When the LaAgF4 (101) surface (P4/mmm) (6.6 Å thick film) is calculated with GGA-PBEsol, the surface formation energy is 0.36 J/m^2.
When the (100) surface of AgCu9 (C2/m) (4.0 Å film) is calculated with r²SCAN+D4 (remark: doubtful: it includes the strain energy of another functional's geometry), the surface formation energy is 2.11 J/m^2.